1. aqueous conversion of [Ce(C5H7O2)(H2O)6]³⁺ (square antiprismatic, singlet, ligand bound by 2 carbonyl O) to [Ce(C5H7O2)(H2O)8]³⁺ (bicapped square antiprismatic, singlet, ligand bound by 2 carbonyl O), balanced by liquid water; ligand, in any protonation state: acetylacetonate: r²SCAN-D4/SMD//B3LYP-D4 with no outer waters (remark: not checked against measurements) standard free energy change ΔG° at 25 °C 24.5 kJ/mol
2. aqueous conversion of [Hg(NO3)(OH)(H2O)2] (distorted seesaw, singlet, ligand bound by 1 O) to [Hg(NO3)(OH)(H2O)] (T-shaped, singlet, ligand bound by 1 O), balanced by liquid water; ligand, in any protonation state: nitrate: PBE0-D3(BJ)/SMD//B3LYP-D4 with no outer waters (remark: not checked against measurements) standard free energy change ΔG° at 25 °C -7.8 kJ/mol
3. aqueous conversion of [LaCl2(OH)(H2O)4] (pentagonal bipyramidal, singlet) to [LaCl2(OH)(H2O)5] (dodecahedral, singlet), liquid water as the balancing species: ωB97M-V/SMD//B3LYP-D4 with 12 explicit outer waters and a learned potential's vibrations (remark: not checked against measurements; unsure by about 10 kJ/mol) standard free energy change ΔG° at 25 °C 7.0 kJ/mol
4. aqueous conversion of [Mn(C4H4O6)(H2O)4]⁺ (octahedral, quintet, ligand bound by 1 alcohol O and 1 carboxyl O, protonated at alcohol O and carboxyl O) to [Mn(C4H5O6)(OH)(H2O)4]⁺ (octahedral, quintet, ligand bound by 1 carboxyl O, protonated at alcohol O ×2 and carboxyl O), balanced by liquid water; ligand, in any protonation state: L-tartrate: PBE0-D3(BJ)/SMD//B3LYP-D4 with no outer waters (remark: not checked against measurements) standard free energy change ΔG° at 25 °C 27.6 kJ/mol
5. aqueous conversion of [Ca(NH2OH)(OH)(H2O)6]⁺ (dodecahedral, singlet, ligand bound by 1 amine N, protonated at O on N) to [Ca(NH2OH)(OH)(H2O)4]⁺ (octahedral, singlet, ligand bound by 1 amine N, protonated at O on N), balanced by liquid water; ligand, in any protonation state: hydroxylamine: PBE0-D3(BJ)/SMD//B3LYP-D4 with no outer waters (remark: not checked against measurements) standard free energy change ΔG° at 25 °C -14.5 kJ/mol
6. aqueous conversion of [Ag(C2HO4)(H2O)2] (distorted T-shaped, singlet, ligand bound by 1 carboxyl O, protonated at carboxyl O) to [Ag(C2HO4)(H2O)] (linear, singlet, ligand bound by 1 carboxyl O, protonated at carboxyl O), balanced by liquid water; ligand, in any protonation state: oxalate: r²SCAN-D4/SMD//B3LYP-D4 with no outer waters (remark: not checked against measurements) standard free energy change ΔG° at 25 °C 0.3 kJ/mol
7. aqueous conversion of [NbO(C10H13N2O8)(H2O)] (distorted pentagonal bipyramidal, singlet, ligand bound by 2 amine N and 3 carboxyl O, protonated at carboxyl O) to [Nb(C10H12N2O8)(OH)(H2O)] (square antiprismatic, singlet, ligand bound by 2 amine N and 4 carboxyl O), balanced by liquid water; ligand, in any protonation state: ethylenediaminetetraacetate: r²SCAN-D4/SMD//B3LYP-D4 with no outer waters (remark: not checked against measurements) standard free energy change ΔG° at 25 °C -7.2 kJ/mol
8. aqueous conversion of [Sn(C3H2O4)2(H2O)2] (octahedral, singlet, ligand bound by 4 carboxyl O) to [Sn(C3H2O4)(C3H3O4)(OH)(H2O)] (octahedral, singlet, ligand bound by 4 carboxyl O, protonated at carboxyl O), balanced by liquid water; ligand, in any protonation state: malonate: r²SCAN-D4/SMD//B3LYP-D4 with no outer waters (remark: not checked against measurements) standard free energy change ΔG° at 25 °C 4.9 kJ/mol
9. the aqueous conversion of [Ni(C3H4N2)2(OH)(H2O)3]⁺ (octahedral, triplet, ligand bound by 2 ring N, protonated at ring N ×2) to [Ni(C3H3N2)(C3H4N2)(H2O)4]⁺ (octahedral, triplet, ligand bound by 2 ring N, protonated at ring N), balanced by liquid water; ligand, in any protonation state: imidazole: PBE0-D3(BJ)/SMD//B3LYP-D4 with no outer waters (remark: not checked against measurements) standard free energy change ΔG° at 25 °C 3.2 kJ/mol